## YScAg₂Ge₂ (P3m1)
HSE results
remark: without LO-TO splitting
ω_max(Γ): 235 cm⁻¹